Simulation summary

tetragonal (P42/nmc) HfO2 with Ta on 6.25% of the cation sites and N on 3.12% of the anion sites, stress-free, one quasi-random Hf30Ta2O62N2 cell
functional: PBEsol
remark: the same calculation in r2SCAN+rVV10 missed its lab check; the tetragonal cell is distorted, and is tetragonal only on average
E − E_Pca2_1: 62.5 meV per formula unit

amorphous In-Zn oxide (In:Zn = 1:2), In atom (bonded to 6 O; 3.58 Å from the defect) at an O vacancy holding one H (charge +1; as H on metal; the missing O was bonded to 1 In and 2 Zn; nearest metals Zn at 1.9 Å, In at 2.0 Å, Zn at 2.0 Å, In at 3.2 Å and Zn at 3.3 Å)
functional: LAK on r2SCAN geometries
remark: such values missed their lab check, which had only other elements; a learned potential made the glass
¹¹⁵In nuclear quadrupole coupling constant (C_Q): 128 MHz

alpha-Al$_2$O$_3$ (0001) after chlorination, with 5.1 singly coordinated Cl and 5.1 bridging OH per nm², etch step *AlCl + *O + HF(g) + H2O(g) → *AlCl-F + *O-H + H2O(g) (HF splitting its H-F bond over AlCl and O, with H2O as the proton's relay), cell area 1.37 nm²
functional: HSE06-D3(BJ)//r2SCAN+rVV10
calculated gap between the highest occupied and lowest unoccupied levels of the thin slab before reaction, including surface states: 6.88 eV
slab HOMO energy vs. vacuum before the reaction step: -9.46 eV
slab conduction band minimum (CBM) including surface states, relative to vacuum, before reaction: -2.58 eV
calculated band gap E$_g$ of the thin slab after reaction (surface states included, any gas-phase product removed): 6.72 eV
E$_{HOMO}$ − E$_{vac}$ of the slab (after the step, any gaseous product desorbed): -9.39 eV
slab LUMO energy vs. vacuum after reaction, with any gas-phase product removed: -2.67 eV

4H-SiC [P63mc], Mn on Si's site, in its lowest form at each charge
functional: HSE06
remark: not checked against measurements
lowest principal value of the force dipole tensor at defect charge q = 0 (positive when it dilates the crystal): 1.9 eV
middle principal value of the elastic dipole tensor P$_{ij}$ at q = 0 (positive = expands the crystal): 1.9 eV
highest principal component of the elastic dipole tensor, P$_{max}$ (charge state 0, positive for expansion of the host): 10.2 eV

monoclinic zirconium oxide [P2$_1$/c, #14], ($\mathrm{F_{i}}$ + $\mathrm{F_{O}}$) complex, charge 0, on the O site with 3 Zr at 2.05 to 2.16 Å, atom: Zr with 6 O at 2.05 to 2.33 Å and 2 F at 2.31 to 2.44 Å, 2.3 Å from the defect
functional: r2SCAN ΔSCF
remark: such values missed their lab check, which had only other elements
Zr 3d core-electron binding energy shift (ΔCEBE) relative to the pristine lattice: 0.53 eV
Zr 3d initial-state CLS vs. defect-free bulk: 0.55 eV
final-state contribution to the Zr 3d core-level shift relative to the perfect crystal: -0.02 eV

gas-phase ion-pair formation e⁻ + CH3CF=CH2 → CH2=CF⁻ + CH3⁺ + e⁻, parent molecule: 2-fluoropropene
functional: PBE0-D3(BJ)//ωB97X-D3(BJ)
remark: not checked against measurements
0 K thermochemical limit for the reaction: 13.14 eV

the gas-phase dissociative ionization e⁻ + Hf(OMe)4(CO) → Hf(OMe)3(CO)⁺ + OCH3 + 2 e⁻
functional: ωB97M-V//ωB97X-D3(BJ)
remark: not checked against measurements
0 K thermochemical limit for the reaction: 10.02 eV

reaction Ti(N(CH3)2)2* → Ti(N(CH3)2)* + N(CH3)2* on Al-terminated Al3Ti(110)
functional: harmonic transition-state theory on optB88-vdW//rev-vdW-DF2
remark: the same calculation in rev-vdW-DF2 missed its lab check on barriers
log10 k$_f$(200 °C) in s⁻¹: 1.8
log10 k$_f$(300 °C) in s⁻¹: 3.7
log10 k$_f$(400 °C) in s⁻¹: 5.0

Mo_4 on α-cristobalite SiO$_2$(101) with 4.9 F/nm², adsorbed without reacting with the surface
functional: r2SCAN+rVV10
remark: this method missed its lab check; rests on an intact structure that is metastable against reacting with the surface; the flat form isn't level
energy of the heaped or upright form less the flat-lying form: -0.49 eV

O in place of one Ti atom 4.2 Å below the Si-terminated C49-TiSi2(021) surface, axes a < c < b, O relaxes off the site
functional: BEEF-vdW on rescaled rev-vdW-DF2 geometries
remark: the same calculation in rev-vdW-DF2 missed its lab check on pure metals; the real surface would probably be partly covered by its own adatoms
substitution energy ΔE$_{sub}$ (O reservoir: H$_2$O gas minus H$_2$, Ti reservoir: solid Ti): 3.71 eV
impurity segregation energy, E(this site) − E(same site type 4.5 Å deep): 0.09 eV

gas-phase dissociative electron attachment e⁻ + SnH(NMe2) → SnH⁻ + NMe2
functional: CCSD(T)//ωB97X-D3(BJ)
remark: not checked against measurements
0 K thermochemical limit for the reaction: 1.61 eV

Si vacancy near the interface of SiO2 on 4H-SiC(11-20), distance to interface 2: 3.8 Å, within 4H-SiC, site coordination: 4 C
functional: HSE06
remark: one site in one model; one charge is only metastable; this method missed its lab check
vertical transition level for charge -3 to -4 above the VBM of 4H-SiC: 3.80 eV
E$_{rel}$ (q: -3 → -4, after the vertical transition): 0.43 eV
vertical transition level for charge -4 to -3 above the VBM of 4H-SiC: 2.96 eV
E$_{rel}$ (q: -4 → -3, after the vertical transition): 0.40 eV
ΔQ (-3/-4): 0.9 amu^½ Å

Ta(110) with Pt in a quarter of its top layer
functional: r2SCAN+rVV10
remark: the added element's arrangement is assumed
d-band center of surface-layer Pt relative to the Fermi level: -3.11 eV
d-band center of surface-layer Ta relative to the Fermi level: 1.01 eV

gas-phase reaction Ta(NEt)(OEt)3 → Ta(NEt)(OEt)2 + OEt
functional: a collision-limit estimate on ωB97M(2)//PBE0-D3(BJ)
remark: not checked against measurements
upper bound on log10(k∞/s⁻¹) at 200 °C: -31.6
upper bound on log10(k∞/s⁻¹) at 300 °C: -22.4
upper bound on log10(k∞/s⁻¹) at 400 °C: -16.0

indium gallium oxide (amorphous, 3 In per 1 Ga), O atom (bonded to 2 In and 2 Ga at 1.88 to 2.44 Å), pristine structure from quench run 1
functional: r2SCAN with semicore states
remark: such values missed their lab check; a learned potential made the glass
¹⁷O quadrupolar coupling constant C_Q: -2.29 MHz

amorphous Si$_3$N$_4$ with NH$_2$ and NH surface densities of 4.3 and 4.3 nm⁻², respectively, Sn atom (bonded to 4 N, and to N of the surface) of intact adsorbed Sn(NMe2)4, adsorption density 0.86 nm⁻²
functional: r2SCAN ΔSCF on r2SCAN+rVV10 geometries
remark: not checked against measurements; one small patch, and a learned potential made the glass; the surface is metastable, as it has a lower form; partly dissociated, with a bond stretched by over 18%; a bond of the surface opens
initial-state part of the Sn 3d5/2 shift (relative to Sn bonded to 4 N in gaseous Sn(NMe2)4): 0.52 eV

gas-phase reaction SnCl4 + HF → SnFCl3 + HCl
functional: ωB97M(2)//PBE0-D3(BJ)
remark: not checked against measurements; the barrier from the reactants' complex may be much higher
H$_{TS}$ − ΣH(separated reactants) at 298 K, one step: 63.7 kJ mol⁻¹

wurtzite AlN with 12.5% Sr and 12.5% Zr on the cation sublattice, unstressed single-domain crystal, disorder represented by a single Al$_{36}$Sr$_6$Zr$_6$N$_{48}$ quasirandom cell
functional: r2SCAN+rVV10
remark: this method missed its lab check
d$_{33}$: 8.5 pm/V
d$_{31}$: -3.8 pm/V
d$_{15}$: -4.5 pm/V
d33,f (clamped film, along c): 5.34 pm/V

the reaction CH2N* → CH2* + N* on Si-terminated TiSi(210) (axes b < c < a)
functional: optB88-vdW//rev-vdW-DF2
remark: not checked against measurements
reaction energy with each species adsorbed separately: -0.39 eV

BaTiO$_3$ perovskite (2 La_Ba + 1 Ba vacancy per 8 f.u.), lowest in energy of the arrangements tried, relaxed to σ$_{ij}$ = 0, Cm space group
functional: PBEsol
remark: not checked against measurements
calculated energy band gap: 2.1 eV

pristine Rh(111), C atom (bonded to 3 H and N; one of 6 alike) of intact adsorbed SiH(NMe2)3, adsorption density 1.01 nm⁻²
functional: PBEsol ΔSCF on r2SCAN+rVV10 geometries
remark: not checked against measurements; partly dissociated, with a bond stretched by over 18%; at best metastable, as a reacted form is lower
ΔE$_B$(C 1s) relative to gas-phase 3DMAS (C bound to 3 H and N), with Φ of the adsorbate-free surface added to the adsorbate's E$_B$: -0.98 eV

surface step CHC* ⟶ CH* + C* on the silicon-terminated (112) facet of tetragonal MoSi$_2$
functional: harmonic transition-state theory on r2SCAN+rVV10//rev-vdW-DF2
remark: the same calculation in rev-vdW-DF2 missed its lab check on barriers; the surface itself rearranges; a much lower path may exist
base-10 logarithm of the per-site reverse rate constant in s⁻¹ at 300 °C and unit coverages: -1.1

Co [Fm-3m], Mn on Co's site
functional: PBEsol
remark: the same calculation in RPBE missed its lab check
isotropic elastic dipole (positive for lattice expansion): 2.8 eV

amorphous Si$_{36}$F$_8$O$_{68}$ representing fluorosilicate glass (SiOF) with 7 at.% F, one H2O molecule, diffusion bottleneck of a single cell, in an Si7O7 ring, centered 2.08 Å from the closest atom of the guest-free glass, closest contact d(H–O) = 2.17 Å
functional: rev-vdW-DF2 on r2SCAN+rVV10 geometries
remark: not checked against measurements; the glass is a bond-switching model; one of the path's saddles is unconfirmed, so the barrier may be too low
permeation barrier (highest point on the lowest-barrier path through the glass, relative to the free gas): 0.09 eV
diffusion energy barrier ΔE$_{diff}$ (top of the easiest pathway through the glass, with the lowest-energy site as zero): 0.63 eV